Computed values

* TiS₂ (titanium disulphide) (R3̄m): HSE calculated energy band gap of an isolated layer 0.79 eV
* KBiS2 (R-3m), interstitial S: r2SCAN+rVV10 with HSE06 band edges (remark: further charges may be stable) no. of unpaired electrons for defect charge +4 0.00, no. of unpaired electrons for defect charge +3 1, no. of unpaired electrons for defect charge +2 0.00, no. of unpaired electrons for defect charge 0 0.00
* SnN₂Se₂ (C2/m), (001) face, N termination above N, from the bulk band edges: HSE VBM depth below vacuum 6.5 eV
* Ru₂CaGe₂ (I4/mmm), (103) face, Ru termination above Ge: r²SCAN direction-averaged surface stress (tensile positive) 1.2 N/m
* Ag2Ga2Te3Se (C2), Ga vacancy: HSE (remark: further charges may be stable) (-/2-) charge transition level above the VBM 0.46 eV, (-/2-) charge transition level below the CBM 0.80 eV, (2-/3-) charge transition level above the VBM 0.93 eV, (2-/3-) charge transition level below the CBM 0.33 eV
* MoO3 (Cmcm): r2SCAN+rVV10 layer height h from lowest to highest nucleus 6.34 Å, center-to-center distance between adjacent layers in the bulk 7.04 Å, shortest interlayer contact distance d_min 2.74 Å
* SiSeS (P2₁/c), (100) face, Se termination above S: r2SCAN+rVV10 E_surf 0.1 J/m²
* HoCrB4 (Pbam), (211) surface, ending in HoCrB4 over HoCrB4: r²SCAN direction-averaged surface stress (tensile positive) 1.4 N/m
* BaSe₂ (barium diselenide) (C2/c), P replacing Se: r2SCAN+rVV10 with HSE06 band edges zero-phonon transition energy for hole capture by the q = -1 defect 1.23 eV, E_rel (h⁺ capture at q = -1) 0.48 eV, avg. phonon energy (h⁺ capture at q = -1) 20 meV, HR factor S, lower limit (h⁺ capture, charge state -1) 23.4, ΔEb (classical, nonradiative hole capture, q = -1) 0.30 eV, vertical emission energy for radiative hole capture by the -1 state 0.75 eV
* NaBr·2H2O (P21/c), O vacancy, site 4e at 0.21 0.69 0.83: DD-RSH-CAM (remark: further charges may be stable) (2+/0) charge transition level above the VBM 2.66 eV, (2+/0) charge transition level below the CBM 5.55 eV
* Ca₃Ge₄ (P6₃/m), H in an interstitial position: HSE (remark: further charges may be stable) (+/-) charge transition level above the VBM 0.48 eV, (+/-) charge transition level below the CBM 0.22 eV
* Zn₄Au₃AgBa₂ (P4̄m2), (112) face, AuZn termination above Ba₂AgAuZn₂: r²SCAN Au surface-atom displacement along the outward normal, referenced to the slab center -0.47 Å, Zn surface-atom displacement along the outward normal, referenced to the slab center -0.23 Å
* InAu₂Dy₂ (P4/mbm), (201) face, Au termination above Dy: r²SCAN direction-averaged surface stress (tensile positive) 0.8 N/m
* SnMg₄Se₆ (Cc), Sb replacing Sn: HSE (remark: further charges may be stable) (+/-) charge transition level above the VBM 1.88 eV, (+/-) charge transition level below the CBM 0.80 eV
* BaP₈ (P1̄), (001) face, P termination above P and BaP, from the bulk band edges: r²SCAN electron affinity 3.7 eV
* Bi₂GeO₅ (Cmc2₁), (110) face, Bi termination above O and O: r²SCAN calculated band gap at the surface 3.01 eV
* VSn2 (Fddd), (010) surface, ending in Sn over V2Sn2: r²SCAN WF 4.1 eV
* alpha-quartz silicon(IV) oxide, F replacing O neighboring Mg replacing Si: r²SCAN (remark: the host may rearrange around F_O–Mg_Si(+1)) (+/0) charge transition level above the VBM 0.16 eV
* AlIn₂As₃ (I4̄m2), (001) face, a half layer of In termination above As and Al, from the bulk band edges: HSE VBM depth below vacuum 5.0 eV
* WSeS (tungsten sulfide selenide) (P6̄m2), S-site vacancy: r2SCAN+rVV10 with HSE06 band edges zero-phonon transition energy for hole capture by the q = -1 defect 0.95 eV, E_rel (h⁺ capture at q = -1) 0.10 eV, avg. phonon energy (h⁺ capture at q = -1) 21 meV, HR factor S, lower limit (h⁺ capture, charge state -1) 4.7, ΔEb (classical, nonradiative hole capture, q = -1) 1.89 eV, vertical emission energy for radiative hole capture by the -1 state 0.86 eV
* ScVO₈Se₂ (P2₁/c), (011) face, a half layer of O termination above Se, O, O, a half layer of O and ScO: r²SCAN O surface-atom displacement along the outward normal, referenced to the slab center -0.20 Å
* monoclinic zirconium oxide, Cl replacing O: r²SCAN (remark: the host may rearrange around Cl_O(+3)) metastable (3+/2+) charge transition level above the VBM -0.15 eV
* V₄Si₂C (Pbam), (010) face, Si termination above V: r²SCAN WF 4.4 eV
* Al₃Ni₂Mn (P4/mmm): r²SCAN magnetisation μ0M 0.46 T, spin polarization of the density of states at the Fermi level 1 %